First-principles data

compound & space group & system & functional & remark & result & experimental value \\
\hline
BaMoSb$_{2}$ & I4/mmm & - & DFT (PBEsol) & doubtful & N(E) within ~0.2 eV of E$_{F}$ 0.588 states/eV per atom & - \\
Au$_{2}$AgSn & Amm2 & +1.5% uniaxial strain along [001] & MACE-MPA-0 (machine-learned potential) & - & volume per atom 20 Å³/atom & - \\
technetium(IV) oxide & Fm-3m & - & r2SCAN meta-GGA & - & N(E) within ~0.2 eV of E$_{F}$ 1.253 states/eV per atom; mean magnitude of the group velocity on the Fermi surface 1.772 10⁵ m/s & - \\
Pb$_{2}$TiZrO$_{6}$ & P4/mmm & - & r2SCANh & - & calculated E$_{g}$ 3.4 eV & - \\
ordered Zr$_{0.5}$Ti$_{0.5}$Si & Pmc2$_{1}$ & -2.4% biaxial strain in the (001) plane & DFT (PBEsol) & - & volume per atom 16 Å³/atom & - \\
Cd2TeS & P-4m2 & - & r2SCAN meta-GGA & - & m$_{h}$* (harmonic average over directions) 0.246 mₑ & - \\
SnSi$_{2}$ & I4/mmm & -0.75% biaxial strain in the (110) plane & DFT (PBEsol) & doubtful & strain energy 1.234 meV per atom & - \\
Ti$_{3}$VO$_{8}$ & Cm & -2% biaxial strain in the (001) plane & DFT (PBEsol) & - & calculated E$_{g}$ 0.2 eV & - \\
elemental tin & P4/nmm & +2% uniaxial strain along [001] & DFT-LDA & doubtful: it relaxed to a cell whose proportions differ from the given one's by over 8% & calculated E$_{g}$ 0.0 eV & unstrained Sn (α (gray tin)): band gap = 0.0 eV \\
IrCu$_{3}$ & Cmmm & at 8 GPa & AM05 & - & N(E) within ~0.2 eV of E$_{F}$ 0.540 states/eV per atom; mean magnitude of the group velocity on the Fermi surface 5.145 10⁵ m/s & - \\
Hf2TiNbN4 & Pmn21 & - & DFT (PBE) & - & ΔE$_{f}$ -1.5 eV/atom & - \\
rock-salt titanium(III) nitride & Fm-3m & - & optB88-vdW & - & bulk modulus 280 GPa & bulk modulus = 325 GPa (cubic) \\